Formula & Space group & Functional & K$_0$ [GPa] \\
\hline
RuAuZn2 & P4/mmm & GGA-PBEsol & 182 \\
Cs$_2$PtF$_4$Cl$_2$ & I4/mmm, #139 & GGA-PBEsol & 13 \\
Nb2Mo3 & C2/m & GGA-PBEsol & 241 \\
Ba$_3$MgN$_2$O & P4/mmm, #123 & HSE & 59 \\
RhPtAl$_2$ & Pmmm, #47 & GGA-PBEsol & 208 \\
ScInS$_2$ & R-3m, #166 & optB88-vdW & 53 \\
ordered Hf$_{0.5}$Zr$_{1.5}$ZnIn & I4mm, #107 & GGA-PBEsol & 109 \\
Na2GeN2 & I4/mmm & PET-OMat-S (machine-learned potential) & 37 \\
Mg6S5Te & Cm & GGA-PBEsol & 52 \\
La$_3$YO & Pm-3m, #221 & GGA-PBEsol & 57 \\
ordered Cd$_{0.25}$Hg$_{0.25}$Zn$_{0.5}$S & R3m, #160 & GGA-PBEsol & 67 \\
Na$_2$AcYS$_4$ & P2/m, #10 & PET-MAD-S 1.6 (machine-learned potential) & 44 \\
CuGa$_3$Sb$_2$Te$_2$ & P-4m2, #115 & GGA-PBEsol & 53 \\
TiNbAl4 & F-43m & MACE-MPA-0 (machine-learned potential) & 162 \\
ordered AlAs$_{0.2}$Sb$_{0.8}$ & R3m, #160 & GGA-PBEsol & 56 \\
ordered Ca$_{0.8}$Sr$_{0.2}$O & I4/m, #87 & PET-MAD-S 1.6 (machine-learned potential) & 99 \\